Simulation summary

When Ca substituting for Rb in Rb2PdAgF6 in I4/mmm (1 in 6) is calculated with r2SCAN meta-GGA, the density of states within about 0.4 eV of the Fermi energy is 0.277 states/eV per atom.
When a neutral vacant Sb site in BiInAu₄Sb₂ in I4/mmm (pure-element reservoirs, 32-atom supercell) is calculated with r2SCAN meta-GGA, the formation energy is 1.03 eV.
When VNbZr₂O₈F₂ in Cm is calculated with mTASK, the calculated bandgap energy is 4.11 eV.
When Ta₂BaSe₂S₄ in Cm is calculated with PET-MAD-S 1.6 (machine-learned potential), the formation energy is -1.27 eV atom⁻¹.
We ran DFT (PBEsol) on a neutral Sb vacancy in Cs5CuSb2 in R-3m (32-atom cell) (remark: doubtful) and found that its net magnetic moment of the simulation cell (spin only) is 0.257 Bohr magnetons and its largest local spin magnetic moment μ_spin is 0.018 Bohr magnetons.
We ran HSE03 on Sn₂Be₂P₃Sb in P1 and found that its calculated bandgap energy is 0.84 eV.
When AuAg4 in I4/mmm is calculated with HSE06 hybrid DFT (remark: doubtful: it includes the strain energy of another functional's geometry), the formation energy is -0.02 eV atom⁻¹.
When Pd5CuAs in P4/mmm is calculated with HSE06 hybrid DFT, the density of states within about 0.4 eV of the Fermi energy is 0.354 states/eV per atom.
When a substitutional As impurity at the O site (2-fold site) in wolframite-type VInO₄ in P2/c (substituted fraction x = 1/16) is calculated with DFT (PBEsol), the net magnetic moment of the simulation cell (spin only) is 1 Bohr magnetons and the largest local spin magnetic moment μ_spin is 0.447 Bohr magnetons.
When the (11-20) RhTeS₂ surface in R-3m (slab thickness = 7.1 Å) is calculated with DFT (PBEsol), the E_vac − EF is 4.99 eV.
When the (110) surface of Mg3HfAu4 in P4/mmm (11.4 Å film) is calculated with HISS (remark: doubtful: it includes the strain energy of another functional's geometry), the γ_surf is 1.12 J m⁻².
We ran DFT (PBEsol) on TaCo2Al5 in I4/mmm and found that its density of states within about 0.2 eV of the Fermi energy is 0.210 states/eV per atom, its polycrystalline shear modulus in the Voigt-Reuss-Hill approximation is 109.2 GPa, its isotropic Young's modulus in the Voigt–Reuss–Hill (VRH) scheme is 265.9 GPa, its elastic modulus C11 is 296.6 GPa, its elastic modulus C12 is 85.08 GPa and its elastic modulus C13 is 98.29 GPa.